Crystal	System	Method	Remark	Electron effective mass from the plasma frequency [m₀]	Bare plasma frequency ωp [eV]
3C-SiC (F-43m) with Bi on 3.7% of the C sites (1.8×10²¹ cm⁻³)	periodic array of neutral dopants, at the undoped r2SCAN lattice, no spin-orbit coupling	r2SCAN	the same calculation in HSE06 missed its lab check	0.373	2.57
F-43m GaAs host with sulfur incorporated at 1.56% of the arsenic lattice positions (3.4×10²⁰ cm⁻³)	periodic neutral impurities, r2SCAN lattice of the undoped host, spin-orbit coupling neglected	r2SCAN	the same calculation in HSE06 missed its lab check; the sampled k-points may miss some valleys	0.180	1.62
GaN (space group P63mc) doped with 2.7×10²¹ cm⁻³ Sn (6.25% of the Ga sublattice)	periodic neutral impurities, r2SCAN lattice of the undoped host, spin-orbit coupling neglected	LAK on r²SCAN geometries	the same calculation in HSE06 missed its lab check	0.716	2.30
Si (Fd-3m) with Te on 3.12% of the Si sites (1.5×10²¹ cm⁻³)	periodic array of neutral dopants, at the undoped r2SCAN lattice, no spin-orbit coupling	r2SCAN	the same calculation in HSE06 missed its lab check; the mass is rough, as the band is strongly mixed	0.382	3.34